Relaxed structures from a DFT study of the etch step (*Si)2Si(OH)2 + H2O(g) + H2O(g) → (*Si)Si(OH)3 + *SiH + H2O(g) (H2O breaking the Si-Si back bond, with a second H2O as the proton's relay; once the site has reacted with 1 H2O) on Si0.5Ge0.5(100)-(2×1), with one H on each dimer atom

They can include metastable forms, forms that only their symmetry keeps from distorting, and reference structures, such as a clean host or a free molecule. Many lattices were held, and may come from another functional. Learned potentials proposed many of the starting structures, and made any amorphous part.

A slab (28 Ge, 28 H, 3 O and 28 Si atoms), relaxed in r2SCAN+rVV10 with the first 32 atoms held:
87
Lattice="11.0667 0 0 0 11.0667 0 0 0 27.5" pbc="T T F"
H 3.598 0.842 6.015
H 9.121 0.841 6.005
H 4.704 1.916 6.021
H 10.257 1.954 6.036
H 0.807 3.582 6.037
H 6.372 3.599 6.017
H 1.93 4.685 6.029
H 7.483 4.721 6.046
H 9.133 6.326 6.044
H 3.584 6.371 6
H 4.724 7.489 6.036
H 10.237 7.505 6.044
H 0.831 9.102 6.049
H 6.342 9.119 6.042
H 1.928 10.234 6.017
H 7.467 10.225 6.018
Ge 2.767 0 6.959
Ge 8.3 0 6.959
Si 0 2.767 6.959
Ge 5.533 2.767 6.959
Ge 2.767 5.533 6.959
Si 8.3 5.533 6.959
Si 0 8.3 6.959
Si 5.533 8.3 6.959
Si 1.383 1.383 8.343
Ge 6.917 1.383 8.343
Si 4.15 4.15 8.343
Ge 9.683 4.15 8.343
Si 1.383 6.917 8.343
Si 6.917 6.917 8.343
Ge 4.15 9.683 8.343
Ge 9.683 9.683 8.343
Si 2.725 2.798 9.671
Si 0.04 5.546 9.723
Ge 5.531 5.534 9.722
Ge 2.744 8.274 9.75
Si 8.282 8.292 9.694
Si 5.553 11.046 9.699
Ge 11.06 0.046 9.767
Ge 8.333 2.731 9.79
Ge 4.143 1.383 10.981
Si 1.347 4.118 11.105
Si 6.943 4.167 11.054
Ge 9.709 6.969 11.084
Si 1.397 9.712 11.073
Ge 6.912 9.662 11.127
Si 9.699 1.38 11.245
Ge 4.15 6.912 11.226
Si 2.814 11.021 12.34
Ge 5.538 2.786 12.372
Si 8.294 5.532 12.355
Ge 0.027 8.445 12.538
Si 0.026 2.765 12.56
Ge 2.694 5.464 12.593
Si 5.572 8.299 12.597
Ge 8.289 11.041 12.637
Si 1.52 1.312 13.716
Si 6.938 6.775 13.806
Si 4.152 9.752 13.815
Ge 6.818 1.447 13.949
Ge 4.185 4.061 13.944
Ge 9.614 4.208 13.869
Ge 1.3 6.942 13.97
Si 9.639 9.647 14.055
H 0.752 0.281 14.47
Si 5 0.443 15.125
Ge 3.248 2.149 15.143
Si 6.017 5.057 15.102
Ge 8.718 7.684 15.097
Ge 7.748 3.328 15.195
Si 10.505 6.017 15.156
Ge 2.856 8.326 15.224
O 10.172 1.403 15.982
H 3.815 7.443 16.053
Si 9.872 10.86 16.074
H 0.001 1.675 16.201
H 2.123 9.198 16.277
H 5.33 0.022 16.516
H 5.68 5.512 16.483
H 2.765 2.488 16.574
H 10.822 5.633 16.563
H 8.266 7.986 16.553
H 8.099 3.035 16.663
O 8.34 10.875 16.656
H 0.586 9.676 16.811
H 7.944 10.012 16.816
O 10.862 10.121 17.142

A slab (28 Ge, 28 H, 3 O and 28 Si atoms), relaxed in r2SCAN+rVV10 with the first 32 atoms held:
87
Lattice="11.0667 0 0 0 11.0667 0 0 0 27.5" pbc="T T F"
H 3.598 0.842 6.015
H 9.121 0.841 6.005
H 4.704 1.916 6.021
H 10.257 1.954 6.036
H 0.807 3.582 6.037
H 6.372 3.599 6.017
H 1.93 4.685 6.029
H 7.483 4.721 6.046
H 9.133 6.326 6.044
H 3.584 6.371 6
H 4.724 7.489 6.036
H 10.237 7.505 6.044
H 0.831 9.102 6.049
H 6.342 9.119 6.042
H 1.928 10.234 6.017
H 7.467 10.225 6.018
Ge 2.767 0 6.959
Ge 8.3 0 6.959
Si 0 2.767 6.959
Ge 5.533 2.767 6.959
Ge 2.767 5.533 6.959
Si 8.3 5.533 6.959
Si 0 8.3 6.959
Si 5.533 8.3 6.959
Si 1.383 1.383 8.343
Ge 6.917 1.383 8.343
Si 4.15 4.15 8.343
Ge 9.683 4.15 8.343
Si 1.383 6.917 8.343
Si 6.917 6.917 8.343
Ge 4.15 9.683 8.343
Ge 9.683 9.683 8.343
Si 2.729 2.784 9.677
Si 0.053 5.513 9.683
Ge 5.532 5.537 9.722
Ge 2.757 8.288 9.749
Si 8.266 8.299 9.684
Si 5.522 11.057 9.741
Ge 0 0.048 9.768
Ge 8.343 2.736 9.79
Ge 9.668 6.879 10.98
Ge 4.042 1.339 11.074
Si 1.37 4.128 11.084
Si 6.932 4.155 11.05
Si 1.384 9.698 11.077
Si 9.737 1.412 11.247
Ge 4.17 6.933 11.226
Ge 6.933 9.689 11.153
Ge 5.538 2.759 12.351
Si 8.266 5.543 12.354
Ge 11.065 8.292 12.359
Si 2.648 11.014 12.519
Ge 8.362 0.001 12.648
Si 0.057 2.818 12.564
Ge 2.724 5.466 12.568
Si 5.569 8.34 12.618
Ge 9.63 4.253 13.848
Si 6.998 6.866 13.832
Si 1.412 1.424 13.939
Ge 6.841 1.443 13.931
Ge 4.27 4.124 13.904
Ge 1.291 6.921 13.906
Si 9.752 9.535 13.871
Si 4.119 9.757 13.874
H 10.848 10.158 14.659
Si 5.017 0.47 15.127
Ge 3.347 2.254 15.123
Ge 7.751 3.365 15.137
Si 6.066 5.128 15.094
Ge 8.799 7.764 15.138
Si 10.524 6.036 15.158
Ge 2.849 8.245 15.219
O 9.662 0.804 15.829
Si 0.195 1.163 15.947
H 3.82 7.276 15.932
H 9.113 1.384 16.374
H 2.094 8.944 16.377
H 5.362 0.084 16.526
H 5.71 5.516 16.489
H 3.003 2.621 16.59
O 0.16 2.677 16.592
H 8.128 3.046 16.611
H 10.871 5.642 16.552
H 8.358 8.165 16.561
H 1.316 10.423 16.732
O 0.999 0.223 17.012
H 0.991 3 16.954
